Computed values

Q: What does DFT (PBEsol) give for substitutional Ge on the Bi site in CuAu-type NaBi (1 of 16 replaced)?
A: The cell length a is 3.380 Å, the lattice parameter c is 4.829 Å, the average of the 12 shortest interatomic distances from the doping site is 3.350 Å and the relative variation of the volume per atom is -0.604 %.

Q: What does optB88-vdW give for a free-standing 2D crystal of 1T-PtSSe (4-layer) (remark: doubtful)?
A: The workfunction is 5.79 eV.

Q: What does revPBE give for cubic NiPdAl4O8 (No. 216)?
A: The net spin moment is 0.01 μ_B/atom.

Task: estimate the DFT (PBE) result for the (11-20) surface of ZrTiC2 (R-3m) (6.4 Å film) (remark: doubtful).
Answer: density of states within about 0.2 eV of the Fermi energy 0.186 states/eV per atom

Q: What does DFT (PBEsol) give for orthorhombic Hf3Ti3Cr2N8 (No. 71) (remark: doubtful: a reported test of magnetic order or of stability may not show what is said of it)?
A: The net spin moment is 0.30 μ_B/atom.

Task: estimate the DFT (PBE) result for a neutral Ge-on-Sn antisite (site 1 of 2) in Sn3GeO8 (C2/m) (36-atom cell).
Answer: calculated widest band gap in the vicinity of the Fermi level 0.445 eV and calculated highest occupied to lowest unoccupied eigenvalue gap 0.445 eV

Q: What does DFT (PBEsol) give for pyrite-type PdSb2 (001) (slab thickness = 9.7 Å) (remark: doubtful: the cells may differ in a second way, such as a distortion that only some of them made, so their differences needn't come from the stated change)?
A: The density of states within about 0.2 eV of the Fermi energy is 0.434 states/eV per atom.

Task: estimate the DFT (PBEsol) result for orthorhombic HfZrSiGe (100) (No. 31) (slab thickness = 7.6 Å).
Answer: average nearest-neighbour interatomic distance 2.576 Å, slab thickness d between the centres of the outermost atoms 5.973 Å and smallest interatomic separation 2.474 Å

Task: estimate the r2SCAN meta-GGA result for tetragonal SnSiGe2 (No. 115).
Answer: average volume per atom 24.8 Å³ per atom

Q: What does MEAM (force field) give for the (0001) surface of hcp Ag (P63/mmc) (9.4 Å film)?
A: The γ_surf is 0.82 J/m^2.
In experiments on Ag (Fm-3m), the mean surface energy is 1.14 J/m².

Q: What does DFT-LDA give for the (11-20) surface of NaMoO2 (R-3m) (7.1 Å film)?
A: The calculated electronic band gap is 0.00 eV.

Q: What does HSE06@PBE give for CdHfO3 (Cm)?
A: The calculated electronic band gap is 3.73 eV.

Task: estimate the HSE06@PBE result for a neutral Ca-on-Sr antisite in SrCaSi (Pnma) (24-atom cell).
Answer: calculated widest band gap in the vicinity of the Fermi level 0.902 eV and calculated highest occupied to lowest unoccupied eigenvalue gap 0.902 eV

Task: estimate the PBEsol+D3 result for orthorhombic Mg3ZnS2O2 (No. 65).
Answer: calculated electronic band gap 2.17 eV

Task: estimate the DFT (PBE) result for substitutional C on the N site (site 3 of 4) in monoclinic InGa4AlN6 (No. 8) (1 of 18 replaced).
Answer: cell length a 5.646 Å, lattice parameter b 9.793 Å, lattice parameter c 5.332 Å, average of the 4 shortest interatomic distances from the doping site 2.012 Å and relative variation of the volume per atom 0.689 %

Task: estimate the r2SCAN meta-GGA result for substitutional Al on the Fe site in rhombohedral ScBi2FeO6 (No. 146) (1 of 4 replaced) (remark: not the ground state).
Answer: calculated widest band gap in the vicinity of the Fermi level 1.930 eV and calculated highest occupied to lowest unoccupied eigenvalue gap 1.930 eV

Q: What does r2SCAN meta-GGA give for Ge2Si (C2/m)?
A: The shortest distance between non-H atoms is 2.349 Å.

Task: estimate the DFT (PBE) result for trigonal PbSiGe2 (No. 156).
Answer: E_f 0.26 eV atom⁻¹

Task: estimate the DFT-LDA result for Sb substituting for Ge (site 2 of 2) in Ge3Si3N8 (C2) (1 in 6).
Answer: ΔE_sub 3.91 eV

Task: estimate the DFT-LDA result for rock-salt HfN (001) (slab thickness = 11.4 Å).
Answer: workfunction 2.40 eV
In experiments on HfN (Fm-3m), the work function is 3.7 eV.

Q: What does r²SCAN+D3(BJ) give for the (110) surface of IrO2 (P42/mnm) (6.3 Å film)?
A: The γ_surf is 1.97 J/m^2.

Q: What does DFT (PBEsol) give for trigonal Ge7C (11-20) (No. 156) (slab thickness = 9.5 Å)?
A: The γ_surf is 0.53 J/m^2.

Task: estimate the DFT (PBE) result for orthorhombic SnSiO4 (No. 65).
Answer: calculated lowest direct bandgap 1.980 eV

Task: estimate the PBEsol+U result for trigonal InAl3N4 (No. 156).
Answer: calculated widest band gap in the vicinity of the Fermi level 1.302 eV and calculated highest occupied to lowest unoccupied eigenvalue gap 1.302 eV